Simulation summary

Compound; Space group; Case; Functional; Remark; Result
monoclinic MgSnO₂; #6; Al_Sn (site 2 of 3), 1 in 6; r2SCAN+D3(BJ); -; "doped-site bond distance d_avg, averaged over the 4 nearest neighbours 1.858 Å; atomic volume change ΔΩ/Ω0 -12.23 %"
monoclinic Ga₂AlN₂P; #8; Sn_P (site 1 of 2), 1 in 6; PBE; -; "doped-site bond distance d_avg, averaged over the 4 nearest neighbours 2.572 Å; atomic volume change ΔΩ/Ω0 9.582 %"
alpha-quartz silicon(IV) oxide; #152; Al_Si, 1 in 9; PBE; -; doped-site bond distance d_avg, averaged over the 4 nearest neighbours 1.745 Å
CsAlO2; I41/amd; Hg substituting for Al, under -1% of biaxial strain in the (001) plane, 1 in 8; PBEsol; -; "doped-site bond distance d_avg, averaged over the 4 nearest neighbours 2.173 Å; atomic volume change ΔΩ/Ω0 3.290 %"
tetragonal NaFeAs (sodium iron arsenide); #129; Cu_Fe, 12.5% Cu; PBEsol; doubtful; doped-site bond distance d_avg, averaged over the 4 nearest neighbours 2.428 Å
rhombohedral InGa₂Al₂N₅; #160; O_N (next to 3 Al and 1 Ga), 20% O; r2SCAN; doubtful: the result may have an error that comes from the set-up or the analysis; doped-site bond distance d_avg, averaged over the 4 nearest neighbours 2.139 Å
rhombohedral SnSi₇; #160; Co_Si (site 4 of 7), under +1% of biaxial strain in the (0001) plane, 14.3% Co; PBE; -; "doped-site bond distance d_avg, averaged over the 4 nearest neighbours 2.373 Å; atomic volume change ΔΩ/Ω0 -11.79 %"
orthorhombic PbSnF₄ (lead tin tetrafluoride); #20; Sb_Sn, 1 in 4; PBEsol; doubtful; doped-site bond distance d_avg, averaged over the 4 nearest neighbours 2.140 Å
triclinic SiCO₄; #1; Al_C (site 1 of 2), 1 in 4; PBEsol; -; "doped-site bond distance d_avg, averaged over the 4 nearest neighbours 1.749 Å; atomic volume change ΔΩ/Ω0 5.803 %"
orthorhombic LiHS (lithium bisulfide); #26; Mn_Li, 12.5% Mn; PBEsol; doubtful: the result may have an error that comes from the set-up or the analysis; doped-site bond distance d_avg, averaged over the 4 nearest neighbours 2.366 Å
trigonal InGaSe₂; #164; Pb_In, under -1.2% of biaxial strain in the (0001) plane, 25% Pb; PBE+D3(BJ); -; "doped-site bond distance d_avg, averaged over the 4 nearest neighbours 2.877 Å; atomic volume change ΔΩ/Ω0 0.307 %"
Cd2Zn2S3Se; P3m1; Au substituting for Cd (next to 1 S and 3 Se), 1 in 8; PBEsol; doubtful; doped-site bond distance d_avg, averaged over the 4 nearest neighbours 2.523 Å
cubic CoFe₂O₄ (cobalt ferrite); #227; Cr_Co, 25% Cr; PBEsol; doubtful: the run may have ended in a false, metastable or unconverged electronic or spin state; "doped-site bond distance d_avg, averaged over the 4 nearest neighbours 1.856 Å; atomic volume change ΔΩ/Ω0 0.198 %"
hexagonal InGaSSe; #187; Pb_Ga, 25% Pb; rVV10; -; "doped-site bond distance d_avg, averaged over the 4 nearest neighbours 2.933 Å; atomic volume change ΔΩ/Ω0 2.957 %"
cubic NbC (columbium carbide); #216; Sb_Nb, 1 in 16; PBE; doubtful; doped-site bond distance d_avg, averaged over the 4 nearest neighbours 2.164 Å
Hf3Si3N8; R3; Ga substituting for Si, 1 in 6; PBEsol; -; "doped-site bond distance d_avg, averaged over the 4 nearest neighbours 2.001 Å; atomic volume change ΔΩ/Ω0 -1.938 %"